- rubidium calcium bromide (Rb2CaBr4) (space group C2/m), (001) facet, film 8.1 angstroms in thickness: HISS theoretical band gap 5.53 eV
- YCo2BGe, (100)-oriented slab, thickness t ≈ 7 Å (ordered-cell indices): r2SCAN theoretical band gap 0.00 eV
- Ti4SbN2S (space group P-6m2), (11-20) surface, 7.9 Å film: HSE06 theoretical band gap 0.00 eV
- CoNi2 (space group Immm), (001) surface, 7.3 Å film: HSE06 theoretical band gap 0.00 eV
- lutetium iron germanide (LuFe4Ge2), (100)-oriented slab, about 10 Å thick, with silicon in place of the outermost germanium: HSE06 theoretical band gap 0.00 eV
- intermetallic Mg3Rh2Zn4 (space group C2/m), (100) facet, film 12.5 angstroms in thickness: HSE06 theoretical band gap 0.00 eV
- intermetallic Ni2InGa2, (10-10)-oriented slab, about 11 Å thick, orientation given in the ordered crystal's axes, with aluminum in place of the outermost gallium: MVS theoretical band gap 0.00 eV
- intermetallic Sc3RuPt2, (10-10)-oriented slab, roughly 12 Å in thickness, a {211} face of the cubic parent, outermost platinum substituted with iridium: HSE06 theoretical band gap 0.00 eV
- barium tantalum oxide (Ba2TaO4) (space group I4/mmm), (001) facet, film 6.6 angstroms in thickness: HSE06 theoretical band gap 0.00 eV
- intermetallic Y3CuZn2 (space group P4/mmm), (110) facet, film 9.8 angstroms in thickness: HSE12 theoretical band gap 0.00 eV
- aluminum selenide (space group Cmc21): rVV10 theoretical band gap 1.56 eV; vs experimental value: Al2Se3 (wurtzite, P63mc): band gap 3.1 eV (298 K)
- intermetallic Sc5TiIn6 (space group Immm): HISS theoretical band gap 0.00 eV